Calculated properties

[r2SCAN+rVV10] Ba2TaSe2S2 [I4/mmm]: barium 5d density of states at the Fermi energy per eV per barium atom = 0.074, tantalum 5d density of states at the Fermi energy per eV per tantalum atom = 1.17, selenium 4p density of states at the Fermi energy per eV per selenium atom = 0.12, sulfur 3p density of states at the Fermi energy per eV per sulfur atom = 0.079
[r2SCAN meta-GGA] LaNiIn2 [Cmcm]: lanthanum 5d density of states at the Fermi energy per eV per lanthanum atom = 0.95, lanthanum 4f density of states at the Fermi energy per eV per lanthanum atom = 0.064, nickel 3d density of states at the Fermi energy per eV per nickel atom = 0.37, indium 5s density of states at the Fermi energy per eV per indium atom = 0.047, indium 5p density of states at the Fermi energy per eV per indium atom = 0.42
[r2SCAN meta-GGA] Nb4SnB2P [P-6m2]: niobium 4d density of states at the Fermi energy per eV per niobium atom = 0.62, tin 5s density of states at the Fermi energy per eV per tin atom = 0.024, tin 5p density of states at the Fermi energy per eV per tin atom = 0.23, boron 2p density of states at the Fermi energy per eV per boron atom = 0.059, phosphorus 3p density of states at the Fermi energy per eV per phosphorus atom = 0.055
[r2SCAN+rVV10] In6SnBi2 [C2/m]: indium 5s density of states at the Fermi energy per eV per indium atom = 0.10, indium 5p density of states at the Fermi energy per eV per indium atom = 0.30, tin 5s density of states at the Fermi energy per eV per tin atom = 0.050, tin 5p density of states at the Fermi energy per eV per tin atom = 0.55, bismuth 6s density of states at the Fermi energy per eV per bismuth atom = 0.045, bismuth 6p density of states at the Fermi energy per eV per bismuth atom = 0.40
[r2SCAN meta-GGA] Ba2Pd6InB [R-3m]: barium 5d density of states at the Fermi energy per eV per barium atom = 0.35, palladium 4d density of states at the Fermi energy per eV per palladium atom = 0.17, indium 5s density of states at the Fermi energy per eV per indium atom = 0.054, indium 5p density of states at the Fermi energy per eV per indium atom = 0.52, boron 2p density of states at the Fermi energy per eV per boron atom = 0.75
[r2SCAN meta-GGA] Mg3Cu2Al7 [R-3m]: copper 3d density of states at the Fermi energy per eV per copper atom = 0.061, aluminum 3p density of states at the Fermi energy per eV per aluminum atom = 0.25
[r2SCAN meta-GGA] Rh3Cu5 [R-3m]: rhodium 4d density of states at the Fermi energy per eV per rhodium atom = 1.64, copper 3d density of states at the Fermi energy per eV per copper atom = 0.23
[r2SCAN meta-GGA] Ca2AuGa3 [Cm]: calcium 3d density of states at the Fermi energy per eV per calcium atom = 0.39, gold 5d density of states at the Fermi energy per eV per gold atom = 0.084, gallium 4s density of states at the Fermi energy per eV per gallium atom = 0.029, gallium 4p density of states at the Fermi energy per eV per gallium atom = 0.42
[r2SCAN meta-GGA] SmZn2Al2 [I4/mmm]: samarium 5d density of states at the Fermi energy per eV per samarium atom = 0.63, zinc 3d density of states at the Fermi energy per eV per zinc atom = 0.011, aluminum 3p density of states at the Fermi energy per eV per aluminum atom = 0.19
[r2SCAN+rVV10] Y2SnAs [R-3m]: yttrium 4d density of states at the Fermi energy per eV per yttrium atom = 0.37, tin 5s density of states at the Fermi energy per eV per tin atom = 0.006, tin 5p density of states at the Fermi energy per eV per tin atom = 0.46, arsenic 4s density of states at the Fermi energy per eV per arsenic atom = 0.003, arsenic 4p density of states at the Fermi energy per eV per arsenic atom = 0.031
[r2SCAN meta-GGA] MnRuBe4 [F-43m]: manganese 3d density of states at the Fermi energy per eV per manganese atom = 0.34, ruthenium 4d density of states at the Fermi energy per eV per ruthenium atom = 0.61
[r2SCAN meta-GGA] Pd7Pt5 [C2/m]: palladium 4d density of states at the Fermi energy per eV per palladium atom = 1.25, platinum 5d density of states at the Fermi energy per eV per platinum atom = 1.36